Calculated properties

compound & space group & system & method & lowest zone-centre optic mode frequency (negative when imaginary) [1/cm] \\
\hline
NpO2F2 & R-3m & +3% strain along the [11-20] axis, no transverse cell relaxation & BEEF-vdW & 83.66 \\